{"formula": "RuCo2Ni2Si10", "sg": "R-3m", "case": "+2% (0001) biaxial strain", "xc": "SevenNet-0 (machine-learned potential)", "energy difference ΔE with respect to the unstrained lattice [meV atom⁻¹]": 3.270, "half-trace of the in-plane stress tensor (compression negative) [GPa]": 2.038}
{"formula": "chalcopyrite CuInSe2", "case": "+0.75% (001) biaxial strain", "xc": "r2SCAN", "energy difference ΔE with respect to the unstrained lattice [meV atom⁻¹]": 0.530, "half-trace of the in-plane stress tensor (compression negative) [GPa]": 0.457}
{"formula": "RuPtGeSi", "sg": "P21", "case": "+1.5% (010) biaxial strain", "xc": "PET-OMat-S (machine-learned potential)", "energy difference ΔE with respect to the unstrained lattice [meV atom⁻¹]": 3.939, "half-trace of the in-plane stress tensor (compression negative) [GPa]": 2.808}
{"formula": "beta-GaS", "case": "+1.6% (0001) biaxial strain", "xc": "PET-OMat-S+D3(BJ) (machine-learned potential)", "energy difference ΔE with respect to the unstrained lattice [meV atom⁻¹]": 4.793, "half-trace of the in-plane stress tensor (compression negative) [GPa]": 2.155}
{"formula": "Cu2ZnZrS4", "sg": "I-42m", "case": "-0.75% [001] uniaxial strain", "xc": "PBEsol", "energy difference ΔE with respect to the unstrained lattice [meV atom⁻¹]": 0.144, "uniaxial stress (tension positive) [GPa]": -0.284}
{"formula": "NbRu3O8", "sg": "Cmmm", "case": "+2% biaxial (100) strain at constant perpendicular cell length", "xc": "GFN1-xTB (tight binding)", "energy difference ΔE with respect to the unstrained lattice [meV atom⁻¹]": 9.277, "half-trace of the in-plane stress tensor (compression negative) [GPa]": 6.560}
{"formula": "Y6ScInN8", "sg": "C2/m", "case": "+0.75% uniaxial strain along [001]", "xc": "PET-OMat-S (machine-learned potential)", "energy difference ΔE with respect to the unstrained lattice [meV atom⁻¹]": 0.598, "uniaxial stress (tension positive) [GPa]": 1.846}
{"formula": "24R-SiC", "case": "+1.2% (0001) biaxial strain", "xc": "MEAM (force field)", "energy difference ΔE with respect to the unstrained lattice [meV atom⁻¹]": 5.014, "half-trace of the in-plane stress tensor (compression negative) [GPa]": 6.373}
{"formula": "ordered Sn0.125Si0.875", "sg": "P3m1", "case": "+2.4% [0001] uniaxial strain", "xc": "MACE-MPA-0 (machine-learned potential)", "energy difference ΔE with respect to the unstrained lattice [meV atom⁻¹]": 5.860, "uniaxial stress (tension positive) [GPa]": 3.462}
{"formula": "TlSe-type InTe", "case": "sheared by +4.5% between the [100] and [001] axes", "xc": "optB88-vdW", "energy difference ΔE with respect to the unstrained lattice [meV atom⁻¹]": 2.831, "tangential stress [GPa]": 0.572}
{"formula": "TiVO4", "sg": "Cm", "case": "+2.4% biaxial (010) strain at constant perpendicular cell length", "xc": "PBE", "remark": "doubtful", "energy difference ΔE with respect to the unstrained lattice [meV atom⁻¹]": 15.15}
{"formula": "SiO2", "sg": "Cmcm", "case": "+1% (100) biaxial strain", "xc": "non-SCC DFTB (tight binding)", "energy difference ΔE with respect to the unstrained lattice [meV atom⁻¹]": 1.123, "half-trace of the in-plane stress tensor (compression negative) [GPa]": 1.048}
{"formula": "2H-CuAlO2", "case": "+2.4% biaxial (0001) strain at constant perpendicular cell length", "xc": "PET-MAD-S 1.6 (machine-learned potential)", "energy difference ΔE with respect to the unstrained lattice [meV atom⁻¹]": 13.00, "half-trace of the in-plane stress tensor (compression negative) [GPa]": 8.308}
{"formula": "La2ScAlO6", "sg": "I4/m", "case": "+2% (001) biaxial strain", "xc": "r2SCAN", "energy difference ΔE with respect to the unstrained lattice [meV atom⁻¹]": 8.871, "half-trace of the in-plane stress tensor (compression negative) [GPa]": 5.947}
{"formula": "lonsdaleite (C)", "sg": "P63/mmc", "case": "+0.8% (0001) biaxial strain", "xc": "LCBOP (force field)", "energy difference ΔE with respect to the unstrained lattice [meV atom⁻¹]": 2.760, "half-trace of the in-plane stress tensor (compression negative) [GPa]": 9.601}
{"formula": "ordered Ga0.875Al0.125N", "sg": "Cm", "case": "-1% [010] uniaxial strain", "xc": "MACE-MPA-0+D3(BJ) (machine-learned potential)", "energy difference ΔE with respect to the unstrained lattice [meV atom⁻¹]": 0.964, "uniaxial stress (tension positive) [GPa]": -2.746}